According to RPBE//r2SCAN+rVV10, the reaction SbCl3(g) → SbCl2* + Cl* (dissociative adsorption) at the two atoms of one dimer (bare Si and bare Si) on 2×1-reconstructed Si(001), otherwise H-terminated (periodic surface cell, 2.36 nm²) (remark: not checked against measurements) has an adsorption energy before reaction (negative if bound) of 0.36 eV and a reaction energy (from the separated reactants to the product) of -1.75 eV.

According to ωB97M-V//r2SCAN+rVV10, the reaction OH* + CF3COOH → O2CCF3* + H2O (surface group's replacement) on anatase TiO₂(001) ALD starting surface with 4.7 terminal hydroxyls (OH) per nm² (periodic surface cell, 1.28 nm²) (remark: not checked against measurements) has an adsorption energy before reaction (negative if bound) of -0.85 eV, a reaction energy (from the separated reactants to the separated products) of -0.12 eV, a reaction energy (from the separated reactants to the separated products, at the best site found) of -0.14 eV, a reaction energy (from the separated reactants to the adsorbed products, before desorption) of -0.81 eV and a desorption energy of the gaseous product of 0.70 eV.

According to r2SCAN+rVV10, the etch step (*Ge)2(*SiH)GeH + Cl2(g) → (*Ge)2GeHCl + *SiHCl (Cl2 breaking the Ge-Si dimer bond) on Si0.5Ge0.5(100)-(2×1), with one H on each dimer atom (1.22 nm² cell) (remark: not checked against measurements; one random arrangement of the alloy) has an adsorption energy before reaction (negative if bound) of -0.25 eV and a reaction energy (from the separated reactants to the product) of -3.28 eV.

According to HSE06-D3(BJ)//r2SCAN+rVV10, the etch step SOCl2(g) → Cl (on 1 Mg) + SOCl (on 2 Mg and 1 O) (SOCl2 breaking its S-Cl bond) on clean MgO(100) (supercell cross-section 1.41 nm²) (remark: not checked against measurements) has an adsorption energy before reaction (negative if bound) of -0.91 eV and a reaction energy (from the separated reactants to the product) of -1.74 eV.

At the rev-vdW-DF2//r2SCAN+rVV10 level, the reaction O-H* + MoOCl4 → O-MoOCl3* + HCl (first ligand exchange) on hydroxylated alpha-Al₂O₃ (0001) surface with 15.3 bridging OH groups per square nanometre (periodic surface cell, 1.37 nm²) (remark: not checked against measurements) shows an adsorption energy before reaction (negative if bound) of -0.77 eV, a reaction energy (from the separated reactants to the separated products) of -0.21 eV, a reaction energy (from the separated reactants to the separated products, at the best site found) of -0.74 eV, a reaction energy (from the separated reactants to the adsorbed products, before desorption) of -0.74 eV and a desorption energy of the gaseous product of 0.53 eV.

At the RPBE//r2SCAN+rVV10 level, the etch step (*Ge)(*GeH)2GeH + HCl(g) → (*Ge)(*GeH)2GeCl + H2(g) (HCl replacing H) on Ge(110) with a single hydrogen atom chemisorbed on each first-layer germanium atom (supercell cross-section 1.36 nm²) (remark: not checked against measurements) shows an adsorption energy before reaction (negative if bound) of 0.03 eV and a reaction energy (from the separated reactants to the separated products) of -0.47 eV.

According to RPBE//r2SCAN+rVV10, the etch step (*O)2SiF2 + HCOOH(g) → (*O)SiF2(OCHO) + *OH (HCOOH breaking the Si-O back bond) on SiO₂(0001) (α-quartz) with a surface hydroxyl density of 9.7 nm⁻² in the form of geminal silanols (1.44 nm^2 surface supercell) (remark: not checked against measurements) has an adsorption energy before reaction (negative if bound) of -0.21 eV, a reaction energy (from the separated reactants to the product) of 1.41 eV and a reaction energy (from the separated reactants to the product, at the best site found) of 0.88 eV.

At the RPBE//r2SCAN+rVV10 level, the etch step NF3(g) → F (on 1 W) + NF2 (on 1 W) (NF3 breaking its N-F bond) on bare W(110) surface (1.13 nm^2 surface supercell) (remark: not checked against measurements) shows an adsorption energy before reaction (negative if bound) of 0.23 eV and a reaction energy (from the separated reactants to the product) of -3.24 eV.

At the HSE06-D3(BJ)//r2SCAN+rVV10 with a ωB97M-V cluster correction level, the reaction N-H* + SiH3(NMe2) → N-SiH3* + HNMe2 (first ligand exchange) on β-Si₃N₄(0001) with respective NH₂ and NH surface densities of 6.0 and 6.0 nm⁻² (slab area 1.50 nm² per cell) (remark: not checked against measurements) shows an adsorption energy before reaction (negative if bound) of -0.42 eV, a reaction energy (from the separated reactants to the separated products) of -0.41 eV, a reaction energy (from the separated reactants to the adsorbed products, before desorption) of -0.69 eV and a desorption energy of the gaseous product of 0.28 eV.

According to RPBE//r2SCAN+rVV10, the reaction SiH3(g) + H* → SiH4(g) (abstraction by a radical) at a surface Si atom on H-covered 4H-SiC(11-20) (1.07 nm² cell) (remark: not checked against measurements) has an adsorption energy before reaction (negative if bound) of 0.07 eV, a reaction energy (from the separated reactants to the separated products) of -0.19 eV, a reaction energy (from the separated reactants to the adsorbed products, before desorption) of -0.09 eV and a desorption energy of the gaseous product of -0.09 eV.

At the rev-vdW-DF2//r2SCAN+rVV10 level, the reaction N-AlMe2* + NH3 → N-AlMe(NH2)* + CH4 (co-reactant's ligand exchange; following N-H* + AlMe3 → N-AlMe2* + CH4; the grafted Al is bonded to one N and one NH2 of the surface) on AlN(10-10), with one NH2 on each top Al and one H on each top N (0.93 nm² cell) (remark: not checked against measurements) shows an adsorption energy before reaction (negative if bound) of -0.34 eV, a reaction energy (from the separated reactants to the separated products) of -0.53 eV, a reaction energy (from the separated reactants to the separated products, at the best site found) of -1.11 eV, a reaction energy (from the separated reactants to the adsorbed products, before desorption) of -0.71 eV and a desorption energy of the gaseous product of 0.18 eV.

At the r2SCAN+rVV10 level, the etch step HCl(g) → Cl (on 1 Si) + H (on 1 Co and 1 Si) (HCl breaking its H-Cl bond) on clean CoSi₂(111) surface terminated by a Si-Co-Si trilayer (1.10 nm^2 surface supercell) (remark: not checked against measurements) shows an adsorption energy before reaction (negative if bound) of -0.21 eV and a reaction energy (from the separated reactants to the product) of -1.69 eV.